Calculated properties

| compound | space group | case | functional | hole mass (harmonic mean over directions) [m_e] | energy relative to the unstrained cell [meV/atom] | mean in-plane stress, positive in tension [GPa] |
|---|---|---|---|---|---|---|
| monoclinic ordered In0.25Ga0.75P0.75As0.25 | Cm, #8 | biaxial ε∥ = -3%, (001) plane | DFT-PBEsol | 0.163 | 18.26 | -4.473 |